Calculations on Cs2YTa2O8 in P4/mmm with PBE yield a density of 6.062 g/cm³, a mean distance to the nearest neighbour of 2.299 Å, a lattice constant a of 3.889 Å, a lattice constant c of 15.29 Å and a mean distance from the Y site to its 12 nearest neighbours of 2.658 Å.